r²SCAN+rVV10 predicts that the band of the Si-O stretch of OH bonded to Mg and Si (one mode per cell) at the reacting site after the step O-SiMe3* + MgCp2 → O-Mg(C5H5)* + Si(C5H5)Me3 (earlier: SiMe3(NMe2) binds at O-H and loses NMe2 as HNMe2) on SiO2(101) (α-cristobalite, 4.9 single silanols/nm²) (in-plane cell area of 1.6 nm²) (remark: not checked against measurements; the product may have lower forms) has an infrared intensity (per cell, field normal to the surface) of 56 km/mol.

rev-vdW-DF2 predicts that the band of the symmetric C-H stretch of CH3 bonded to C (3 modes per cell) at the reacting site after the step O-H* + Si(OEt)4 → O-Si(OEt)3* + EtOH on amorphous InGaZnO4 with 6.9 OH per nm² (1.2 nm² cell) (remark: not checked against measurements; one small patch, and a learned potential made the glass; the product may have lower forms) has an infrared intensity (per cell, field normal to the surface) of 3.4 km/mol.

DFT-PBEsol predicts that the band of the Si-C stretch of CH3 bonded to Si (one mode per cell) at the reacting site after the step SiH3CH3(g) → SiH2CH3* + H* (at the two atoms of one dimer (bare Si and bare Ge)) on clean 2×1-reconstructed Si(001) surface (in-plane cell area of 2.4 nm²) (remark: not checked against measurements; the product may have lower forms; rough, from few k-points) has an infrared intensity (per cell, summed over both in-plane directions) of 18 km/mol.